When an O vacancy with added 2 F near the interface of SiO2 on Si(001) (model 2) (5.2 Å into the amorphous SiO2 from interface 1) is calculated with HISS (remark: one site in one model; shallow levels aren't counted), the single stable charge state over the full range of E<sub>F</sub> in the Si gap is 0.00 e. We ran PBEsol on HSE06 geometries on a substitutional titanium impurity at the hafnium site in zircon-type HfSiO<sub>4</sub> (charge +1, spin 1/2, about C1 symmetry, nucleus: O with 1 Si at 1.65 Å, 1 Ti at 2.08 Å and 1 Hf at 2.32 Å, 2.63 Å from the atom with the most spin) and found that its isotropic hyperfine parameter a for ¹⁷O is -5.09 MHz, its uniaxial hyperfine constant b of the oxygen-17 nucleus (A∥ = a + 2b) is -4.19 MHz, its eQV_zz/h at the ¹⁷O nucleus is 3.63 MHz and its integrated spin magnetization in the atom's Voronoi volume is 0.026 electrons. We ran LAK on r²SCAN geometries on a Ga atom (neighbours O at 1.80, 1.86 and 1.92 Å; H at 1.65 Å; nearest metal Zn at 3.06 Å; 1.65 Å from the defect) at an O vacancy holding one H (charge +1; as H on metal; the missing O was bonded to 2 Ga and 1 Zn; nearest metals Zn at 1.9 Å, Ga at 2.0 Å, Ga at 2.5 Å, Ga at 3.1 Å and Ga at 3.2 Å) in gallium zinc oxide (amorphous, 2 Ga per 1 Zn) (remark: such values missed their lab check; a learned potential made the glass) and found that its ⁷¹Ga NMR quadrupolar coupling parameter C_Q is -21.1 MHz and its η (EFG) is 0.89. When an O atom (bonded to 3 Ga; to 1 In and 3 Ga without the defect; 2.59 Å from the defect) at an O vacancy holding one H (charge -1; as H on metal; the missing O was bonded to 2 In and 1 Ga; nearest metals In at 1.6 Å, Ga at 1.8 Å, In at 2.5 Å, Ga at 3.1 Å and Ga at 3.3 Å) in indium gallium oxide (amorphous, 1 In per 2 Ga) is calculated with LAK on r²SCAN geometries (remark: such values missed their lab check; a learned potential made the glass; metals trap two of the electrons, and in HSE06 such forms are almost never as stable as charge +1), the nuclear quadrupole coupling constant C_Q of ¹⁷O is 3.60 MHz. We ran r²SCAN+rVV10 on an O atom (bonded to H and C, and to Mo of the surface) of intact adsorbed 2,2,6,6-tetramethyl-3,5-heptanedione (enol) on bare Mo(110) surface (adsorbed at an areal density of 0.65/nm²) and found that its d_O-H is 0.97 angstrom, its d_O-C is 1.48 angstrom, its oxygen–molybdenum bond distance to the surface is 2.29 angstrom and its height relative to the topmost heavy atom of the surface before adsorption is 2.0 angstrom. We ran r²SCAN on HSE06 geometries on a substitutional tungsten impurity at the hafnium site in ferroelectric orthorhombic HfO<sub>2</sub> (charge +1, spin 1/2, about C1 symmetry, nucleus: O with 1 W at 1.93 Å and 2 Hf at 2.21 to 2.22 Å, 1.93 Å from the atom with the most spin) (remark: the electron may be partly the host's own) and found that its eQV_zz/h at the ¹⁷O nucleus is 3.97 MHz and its integrated spin magnetization in the atom's Voronoi volume is 0.063 electrons. When a V_N carrying 2 extra H atoms near the Al<sub>2</sub>SiO<sub>5</sub>/GaN(0001) heterointerface (Ga-face GaN(0001)/Al<sub>2</sub>SiO<sub>5</sub>, interface no. 1, 1.5 Å on the GaN side) is calculated with DFT-HSE06 (remark: one site in one model; this method missed its lab check), the isotropic HFCC (69Ga) of the atom with the largest spin population, charge state +2 is 3486.7 MHz. We ran DFT-PBEsol on the band of the O-H stretch of weakly hydrogen-bonded OH bonded to three La (one mode per cell) at the reacting site after the step O-H* + O-HfCl3* → (O)2HfCl2* + HCl (earlier: HfCl4 binds at O-H and loses Cl as HCl) on hydroxyl-covered (0001) facet of hexagonal-phase La<sub>2</sub>O<sub>3</sub> (10.0 OH/nm²) (1.2 nm² per periodic cell) (remark: one of several forms of this termination; the product may have lower forms) and found that its d<sub>avg</sub> of the bonds involved in the stretching mode is 0.974 angstrom.